| crystal | symmetry | system | method | remark | result |
|---|---|---|---|---|---|
| RhAl | Pm-3m | free-standing 0.43 nm thick (111) film, 5 atomic layers, both faces Al-terminated, 300 K, current along [1-21] | PBEsol + non-self-consistent spin-orbit coupling on rescaled r2SCAN geometries | not checked against measurements | G_ball/W (ΔE_F = -0.2 eV) 6.17 G₀/nm; G_ball/W (ΔE_F = -0.1 eV) 4.48 G₀/nm; G_ball/W (ΔE_F = +0.1 eV) 3.75 G₀/nm; G_ball/W (ΔE_F = +0.2 eV) 3.15 G₀/nm |
| Rh | Fm-3m | suspended (100)-oriented film, 1.14 nm in thickness,, 6 atomic layers, with 6.9 Cl atoms/nm² adsorbed in an ordered layer on the top face, 300 K, current along [001] | DFT-r2SCAN | not checked against measurements; magnetic here, unlike the bulk, perhaps spuriously; functionals differ widely on its moments | conductance per unit width in the ballistic limit 21.0 G₀/nm; area-normalized ballistic conductance 1.42 ×10¹⁵ S/m²; Sharvin conductance per unit area relative to the bulk value 0.599; electrical conductivity normalized to the bulk value for the same constant relaxation time 0.372; majority-spin ballistic conductance fraction G_maj/(G_maj + G_min) 52 %; ballistic conductance ratio G/G_clean (same crystallographic direction) 0.756 |
| Co | P6_3/mmc | suspended (0001)-oriented film, 0.79 nm in thickness,, 4 atomic layers, with 9.6 Cl atoms/nm² adsorbed in an ordered layer on the top face, 300 K, current along [1-100] | RPBE on rescaled PBEsol geometries | not checked against measurements; a lower magnetic state may have been missed; the adsorbed atoms are so close that they probably repel and overlap | G_ball/W (ΔE_F = -0.2 eV) 10.6 G₀/nm; G_ball/W (ΔE_F = -0.1 eV) 10.2 G₀/nm; G_ball/W (ΔE_F = +0.1 eV) 11.8 G₀/nm; G_ball/W (ΔE_F = +0.2 eV) 12.7 G₀/nm |
| TaSi2 | P6_222 | suspended (10-11)-oriented film, 0.78 nm in thickness,, 20 atomic layers, both faces Si-terminated and cut 0.67 Å above the next Si layer, 300 K, current along [1-210] | PBEsol + non-self-consistent spin-orbit coupling on rescaled r2SCAN geometries | not checked against measurements | conductance per unit width in the ballistic limit 1.73 G₀/nm; area-normalized ballistic conductance 0.173 ×10¹⁵ S/m²; Sharvin conductance per unit area relative to the bulk value 0.465; electrical conductivity normalized to the bulk value for the same constant relaxation time 0.181 |
| NbSi2 | P6_222 | suspended (10-11)-oriented film, 0.43 nm in thickness,, 11 atomic layers, both faces Si-terminated and cut 0.67 Å above the next Si layer, 300 K, current along [11-2-3] | RPBE on rescaled r2SCAN geometries | not checked against measurements; the relaxation wasn't fully converged; functionals differ widely on its moments; very sensitive to the Fermi level | conductance per unit width in the ballistic limit 1.16 G₀/nm; area-normalized ballistic conductance 0.207 ×10¹⁵ S/m²; Sharvin conductance per unit area relative to the bulk value 0.564; electrical conductivity normalized to the bulk value for the same constant relaxation time 0.186; majority-spin ballistic conductance fraction G_maj/(G_maj + G_min) 44 % |
| NiSi | Pnma | free-standing 1.11 nm thick (001) film, 16 atomic layers, both faces Si-terminated and cut 0.59 Å above the next Ni layer, with 5.9 O atoms/nm² adsorbed in an ordered layer on the top face, 300 K, current along [010] | DFT-r2SCAN | not checked against measurements | G_ball/W (ΔE_F = -0.2 eV) 6.01 G₀/nm; G_ball/W (ΔE_F = -0.1 eV) 5.79 G₀/nm; G_ball/W (ΔE_F = +0.1 eV) 5.91 G₀/nm; G_ball/W (ΔE_F = +0.2 eV) 5.71 G₀/nm |
| TaP | I4_1md | suspended (001)-oriented film, 1.14 nm in thickness,, 8 atomic layers, unlike faces with the top one Ta-terminated, with 9 O atoms/nm² adsorbed in an ordered layer on the top face, 300 K, current along the less conductive in-plane <100> axis | PBEsol on rescaled r2SCAN geometries | not checked against measurements | conductance per unit width in the ballistic limit 4.55 G₀/nm; area-normalized ballistic conductance 0.311 ×10¹⁵ S/m²; Sharvin conductance per unit area relative to the bulk value 6.10; electrical conductivity normalized to the bulk value for the same constant relaxation time 5.57 |
| Al3Ir | P6_3/mmc | suspended (11-20)-oriented film, 0.21 nm in thickness,, 1 atomic layer, 300 K, current along [0001] | RPBE on rescaled r2SCAN geometries | not checked against measurements; partly reconstructed from the ideal cut | G_ball/W (ΔE_F = -0.2 eV) 2.10 G₀/nm; G_ball/W (ΔE_F = -0.1 eV) 2.88 G₀/nm; G_ball/W (ΔE_F = +0.1 eV) 1.91 G₀/nm; G_ball/W (ΔE_F = +0.2 eV) 1.98 G₀/nm |
| Ni | Fm-3m | suspended (110)-oriented film, 0.73 nm in thickness,, 6 atomic layers, 300 K, current along [001] | RPBE on rescaled PBEsol geometries | not checked against measurements | G_ball/W (ΔE_F = -0.2 eV) 10.4 G₀/nm; G_ball/W (ΔE_F = -0.1 eV) 11.5 G₀/nm; G_ball/W (ΔE_F = +0.1 eV) 12.8 G₀/nm; G_ball/W (ΔE_F = +0.2 eV) 11.6 G₀/nm |
| TiSi2 | Fddd | suspended (010)-oriented film, 3.09 nm in thickness,, with a the shortest axis and c the longest, 45 atomic layers, both faces Si-terminated and cut 0.72 Å above the next Ti layer, 300 K, current along [100] | DFT-r2SCAN | not checked against measurements | conductance per unit width in the ballistic limit 23.5 G₀/nm; area-normalized ballistic conductance 0.589 ×10¹⁵ S/m²; Sharvin conductance per unit area relative to the bulk value 0.880; electrical conductivity normalized to the bulk value for the same constant relaxation time 0.691 |
| WSi2 | I4/mmm | suspended (110)-oriented film, 2.95 nm in thickness,, 13 atomic layers, 300 K, current along [1-1-1] | RPBE on rescaled r2SCAN geometries | not checked against measurements | conductance per unit width in the ballistic limit 9.63 G₀/nm; area-normalized ballistic conductance 0.250 ×10¹⁵ S/m²; Sharvin conductance per unit area relative to the bulk value 1.57; electrical conductivity normalized to the bulk value for the same constant relaxation time 0.844 |
| PdSi | Pnma | suspended (010)-oriented film, 0.17 nm in thickness,, 1 atomic layer, 300 K, current along [001] | PBEsol on rescaled r2SCAN geometries | not checked against measurements; as cut, the layer is separate chains rather than a bonded sheet; partly reconstructed from the ideal cut | G_ball/W (ΔE_F = -0.2 eV) 2.74 G₀/nm; G_ball/W (ΔE_F = -0.1 eV) 2.59 G₀/nm; G_ball/W (ΔE_F = +0.1 eV) 1.41 G₀/nm; G_ball/W (ΔE_F = +0.2 eV) 0.896 G₀/nm |
| WC | P-6m2 | free-standing 3.06 nm thick (11-20) film, 21 atomic layers, 300 K, current along [0001] | RPBE on rescaled r2SCAN geometries | not checked against measurements; functionals differ widely on its moments | conductance per unit width in the ballistic limit 11.8 G₀/nm; area-normalized ballistic conductance 0.297 ×10¹⁵ S/m²; Sharvin conductance per unit area relative to the bulk value 1.30; electrical conductivity normalized to the bulk value for the same constant relaxation time 0.942; majority-spin ballistic conductance fraction G_maj/(G_maj + G_min) 54 % |
| Pd2Al3 | P-3m1 | free-standing 2.06 nm thick (0001) film, 20 atomic layers, both faces Al-terminated and cut 1.02 Å above the next Pd layer, 300 K, current along [1-100] | RPBE on rescaled r2SCAN geometries | not checked against measurements | G_ball/W (ΔE_F = -0.2 eV) 15.5 G₀/nm; G_ball/W (ΔE_F = -0.1 eV) 14.1 G₀/nm; G_ball/W (ΔE_F = +0.1 eV) 13.9 G₀/nm; G_ball/W (ΔE_F = +0.2 eV) 13.9 G₀/nm |
| ScAl | Pm-3m | suspended (100)-oriented film, 1.86 nm in thickness,, 11 atomic layers, both faces Al-terminated, 300 K, current along [010] | PBEsol on rescaled r2SCAN geometries | not checked against measurements | G_ball/W (ΔE_F = -0.2 eV) 10.1 G₀/nm; G_ball/W (ΔE_F = -0.1 eV) 9.71 G₀/nm; G_ball/W (ΔE_F = +0.1 eV) 7.82 G₀/nm; G_ball/W (ΔE_F = +0.2 eV) 8.34 G₀/nm |
| RuSi | Pm-3m | suspended (110)-oriented film, 1.86 nm in thickness,, 9 atomic layers, 300 K, current along [1-10] | DFT-r2SCAN | not checked against measurements | G_ball/W (ΔE_F = -0.2 eV) 12.2 G₀/nm; G_ball/W (ΔE_F = -0.1 eV) 11.7 G₀/nm; G_ball/W (ΔE_F = +0.1 eV) 10.2 G₀/nm; G_ball/W (ΔE_F = +0.2 eV) 9.16 G₀/nm |
| Ta2N | P-3m1 | suspended (10-10)-oriented film, 0.44 nm in thickness,, 5 atomic layers, both faces Ta-terminated and cut 0.89 Å above the next Ta layer, 300 K, current along [1-210] | PBEsol on rescaled r2SCAN geometries | not checked against measurements | G_ball/W (ΔE_F = -0.2 eV) 9.05 G₀/nm; G_ball/W (ΔE_F = -0.1 eV) 8.46 G₀/nm; G_ball/W (ΔE_F = +0.1 eV) 6.48 G₀/nm; G_ball/W (ΔE_F = +0.2 eV) 5.95 G₀/nm |
| Cu | Fm-3m | free-standing 1.14 nm thick (110) film, 9 atomic layers, with 5.5 N atoms/nm² adsorbed in an ordered layer on the top face, 300 K, current along [1-10] | PBEsol on rescaled r2SCAN geometries | not checked against measurements | conductance per unit width in the ballistic limit 8.81 G₀/nm; area-normalized ballistic conductance 0.602 ×10¹⁵ S/m²; Sharvin conductance per unit area relative to the bulk value 0.509; electrical conductivity normalized to the bulk value for the same constant relaxation time 0.252; ballistic conductance ratio G/G_clean (same crystallographic direction) 0.510 |
| Nb | Im-3m | suspended (110)-oriented film, 3.99 nm in thickness,, 17 atomic layers, 300 K, current along [1-1-1] | RPBE on rescaled r2SCAN geometries | not checked against measurements; a lower magnetic state may have been missed | G_ball/W (ΔE_F = -0.2 eV) 82.3 G₀/nm; G_ball/W (ΔE_F = -0.1 eV) 81.6 G₀/nm; G_ball/W (ΔE_F = +0.1 eV) 71.8 G₀/nm; G_ball/W (ΔE_F = +0.2 eV) 66.6 G₀/nm |
| HfN | Fm-3m | free-standing 0.68 nm thick (100) film, 3 atomic layers, 300 K, current along [001] | PBEsol on rescaled r2SCAN geometries | not checked against measurements | conductance per unit width in the ballistic limit 7.66 G₀/nm; area-normalized ballistic conductance 0.882 ×10¹⁵ S/m²; Sharvin conductance per unit area relative to the bulk value 0.818; electrical conductivity normalized to the bulk value for the same constant relaxation time 0.696 |
| NbAs | I4_1md | suspended (001)-oriented film, 2.95 nm in thickness,, 20 atomic layers, unlike faces with the top one Nb-terminated, with 8.3 H atoms/nm² adsorbed in an ordered layer on the top face, 300 K, current along the less conductive in-plane <100> axis | DFT-r2SCAN | not checked against measurements; magnetic here, unlike the bulk, perhaps spuriously; its moments are unsure; functionals differ widely on its moments; not relaxed again in its lowest spin state; another spin state competes | G_ball/W (ΔE_F = -0.2 eV) 10.2 G₀/nm; G_ball/W (ΔE_F = -0.1 eV) 8.37 G₀/nm; G_ball/W (ΔE_F = +0.1 eV) 4.81 G₀/nm; G_ball/W (ΔE_F = +0.2 eV) 5.00 G₀/nm |
| Mo3Al | Pm-3n | suspended (100)-oriented film, 1.42 nm in thickness,, 11 atomic layers, both faces Al/Mo-terminated, 300 K, current along the more conductive in-plane <100> axis | RPBE on rescaled r2SCAN geometries | not checked against measurements | G_ball/W (ΔE_F = -0.2 eV) 9.01 G₀/nm; G_ball/W (ΔE_F = -0.1 eV) 10.1 G₀/nm; G_ball/W (ΔE_F = +0.1 eV) 10.5 G₀/nm; G_ball/W (ΔE_F = +0.2 eV) 11.2 G₀/nm |
| IrSi | Pnma | suspended (101)-oriented film, 1.66 nm in thickness,, 24 atomic layers, both faces Ir-terminated and cut 0.21 Å above the next Si layer, 300 K, current along [010] | RPBE on rescaled r2SCAN geometries | not checked against measurements; functionals differ widely on its moments | conductance per unit width in the ballistic limit 13.7 G₀/nm; area-normalized ballistic conductance 0.633 ×10¹⁵ S/m²; Sharvin conductance per unit area relative to the bulk value 0.936; electrical conductivity normalized to the bulk value for the same constant relaxation time 0.768 |
| VSi2 | P6_222 | suspended (10-11)-oriented film, 1.07 nm in thickness,, 23 atomic layers, both faces Si-terminated and cut 0.60 Å above the next Si layer, 300 K, current along [1-210] | DFT-r2SCAN | not checked against measurements; magnetic here, unlike the bulk, perhaps spuriously; functionals differ widely on its moments | G_ball/W (ΔE_F = -0.2 eV) 4.50 G₀/nm; G_ball/W (ΔE_F = -0.1 eV) 3.92 G₀/nm; G_ball/W (ΔE_F = +0.1 eV) 2.56 G₀/nm; G_ball/W (ΔE_F = +0.2 eV) 2.43 G₀/nm |